First-principles data

(101)-oriented tetragonal Al₂CTe surface (space group I4̄2d, tetragonal) by r2SCAN meta-GGA (remark: may be polar) -> E_surf 1.18 J m⁻²
SrPb3S4 (space group R-3m) by r²SCAN+rVV10 -> atomic volume 26.6 Å³ per atom
SrSn3Te4 (space group R-3m) by r²SCAN+rVV10 -> atomic volume 33.3 Å³ per atom
trigonal FeCo₄Al (space group P3m1, trigonal) by r2SCAN meta-GGA -> mass density 7.76 g/cc, energy above the lowest-energy combination of other phases 37 meV/atom, E_coh per atom 4.75 eV/atom, DOS at EF 0.63 per eV per atom